beta-carborundum, O_C–V_Si complex, 3C polytype, charge -1, spin 1/2, about Cs symmetry, nucleus: O with 3 Si at 1.83 Å, part of the defect, 3.5 Å from the atom with the most spin
functional: r2SCAN on HSE06 geometries
¹⁷O C_Q: 7.12 MHz
atomic spin population (Voronoi partitioning): 0.001 electrons

IrSi [Pnma], randomly placed Si vacancies, 3.0 per 100 lattice sites, or 6% of the Si sites
functional: DFT-PBEsol
remark: a cell changed shape, which a film might not allow
density of states at the Fermi level: 0.24 states/(eV atom)

Al(CH3)3 on a clean NiO(100) slab, coverage 0.73 per nm², intact
functional: RPBE-D3//r2SCAN+rVV10
remark: not checked against measurements; no Hubbard U; counts from the monomer, though the vapour can be largely dimers
electronic adsorption energy ΔE_ads, exothermic negative: -2.02 eV

MgO (magnesium monoxide), As_O center, neutral, 1 unpaired electron
functional: DFT-PBEsol
remark: sensitive to a small gap between the defect's levels
on-site spring constant k_min of arsenic in the most compliant direction: 17.6 eV/Å²
As self-force constant in the principal direction of intermediate stiffness: 21.5 eV/Å²
on-site force constant of As along the stiffest direction: 21.5 eV/Å²